Simulation summary

Ni2HfGe2 (I4/mmm, No. 139), (100) facet, 7.6 Å film
functional: r2SCAN
DOS within ~0.2 eV of EF: 0.847 states/eV per atom

ZrTe2 (zirconium(IV) telluride) (C2/m, No. 12), (010) facet, 5.8 Å film
functional: r2SCAN+SOC
DOS within ~0.2 eV of EF: 0.468 states/eV per atom

YIr2B2 (Fddd, No. 70), (010) facet, 6.9 Å film
functional: r2SCAN+SOC
DOS within ~0.2 eV of EF: 0.432 states/eV per atom

HfTiSi (P-62m, No. 189), (10-10) facet, 18.0 Å film
functional: rev-vdW-DF2
DOS within ~0.2 eV of EF: 0.762 states/eV per atom

Pt5Cu2Ga (Pbam, No. 55), (100) facet, 10.7 Å film
functional: BEEF-vdW
DOS within ~0.2 eV of EF: 0.722 states/eV per atom

Ca2Cu2Ga, thin film exposing the (100) face, about 8 Å thick, with Mg for the outermost Ca
functional: r2SCAN
DOS within ~0.2 eV of EF: 0.425 states/eV per atom

Sc2Ti2Sn2N (I4/mmm), (001) surface, 7.4 Å film
functional: WC
DOS within ~0.2 eV of EF: 0.778 states/eV per atom

Zr2TaGe2 (P4/mbm, No. 127)
functional: r2SCAN+SOC
DOS within ~0.2 eV of EF: 0.400 states/eV per atom

NbSi2C3 (Imm2)
functional: r2SCAN
DOS within ~0.2 eV of EF: 0.386 states/eV per atom

Mg2Zn2Al (P4/mbm, No. 127), (100) facet, 13.2 Å film
functional: N12
DOS within ~0.2 eV of EF: 0.434 states/eV per atom

HfZrPd4In2 (P-6m2, No. 187)
functional: r2SCAN
DOS within ~0.2 eV of EF: 0.560 states/eV per atom

PdAg4Sn, (100) film, about 9 Å thick (on the ordered crystal's own axes), with Au for the outermost Ag
functional: r2SCAN
remark: doubtful
DOS within ~0.2 eV of EF: 0.248 states/eV per atom

ZrAuIn (P6_3mc, No. 186), (11-20) facet, 4.6 Å film
functional: LDA
DOS within ~0.2 eV of EF: 1.130 states/eV per atom

Ir2Rh (Immm, No. 71), (001) facet, 12.1 Å film
functional: HISS
DOS within ~0.2 eV of EF: 0.745 states/eV per atom

BaNi2Si (R-3m), (10-10) surface, 11.6 Å film
functional: HSE06
DOS within ~0.2 eV of EF: 0.463 states/eV per atom

CoPt4 (I4/m, No. 87), (110) facet, 8.6 Å film
functional: r2SCAN
DOS within ~0.2 eV of EF: 1.187 states/eV per atom
spin polarization ratio near the Fermi energy: -18.01 %
maximum local spin moment: 2.217 μB

LuPdAl (P-62m, No. 189)
functional: PBEsol
remark: doubtful
DOS within ~0.2 eV of EF: 0.611 states/eV per atom

Mg2AuSn (P4/mmm, No. 123), (110) facet, 9.2 Å film
functional: HSE06
remark: doubtful
DOS within ~0.2 eV of EF: 0.329 states/eV per atom

PtIn2, thin film exposing the (101) face, about 11 Å thick
functional: rev-vdW-DF2
remark: doubtful
DOS within ~0.2 eV of EF: 0.456 states/eV per atom

IrRhZnSn, thin film exposing the (110) face, about 9 Å thick, with Pt for the outermost Ir
functional: HSE06
DOS within ~0.2 eV of EF: 0.206 states/eV per atom

ScTa2Ru (Immm, No. 71), (010) facet, 9.0 Å film
functional: LDA
DOS within ~0.2 eV of EF: 0.899 states/eV per atom

Ta7Cr6 (R-3m), (10-11) surface, 4.2 Å film
functional: HSEsol
DOS within ~0.2 eV of EF: 0.846 states/eV per atom

PdZn5 (P-62m)
functional: r2SCAN
DOS within ~0.2 eV of EF: 0.245 states/eV per atom

Pd2Ni (C2/m, No. 12), (100) facet, 9.8 Å film
functional: HSE06
DOS within ~0.2 eV of EF: 0.313 states/eV per atom
spin polarization ratio near the Fermi energy: -31.74 %
maximum local spin moment: 1.494 μB

SrCa2Al (P4/mmm, No. 123), (110) facet, 8.0 Å film
functional: vdW-DF3-opt2
DOS within ~0.2 eV of EF: 1.061 states/eV per atom

MnSn (P6/mmm, No. 191), (10-10) facet, 12.3 Å film
functional: PBEsol
DOS within ~0.2 eV of EF: 0.698 states/eV per atom
spin polarization ratio near the Fermi energy: -9.25 %
maximum local spin moment: 2.552 μB

NpNi2Ge2 (I4/mmm, No. 139), (100) facet, 6.0 Å film
functional: PBEsol
remark: not the ground state; doubtful
DOS within ~0.2 eV of EF: 1.965 states/eV per atom
spin polarization ratio near the Fermi energy: 67.07 %

MnRh2Ga (Fm-3m, No. 225), (110) facet, 4.2 Å film
functional: HSE06
remark: doubtful
DOS within ~0.2 eV of EF: 0.289 states/eV per atom

V3Cr2Ru (P4/mmm, No. 123), (110) facet, 4.1 Å film
functional: r2SCAN
DOS within ~0.2 eV of EF: 1.484 states/eV per atom

2H-vanadium(IV) selenide, two-dimensional crystal, 2 layers
functional: HLE17
DOS within ~0.2 eV of EF: 0.173 states/eV per atom
spin polarization ratio near the Fermi energy: 98.18 %
maximum local spin moment: 1.771 μB

YPd2Sb (P63/mmc)
functional: optB88-vdW
DOS within ~0.2 eV of EF: 0.599 states/eV per atom

SrPt2In2 (C2/m, No. 12), (110) facet, 12.1 Å film
functional: PBEsol
DOS within ~0.2 eV of EF: 0.514 states/eV per atom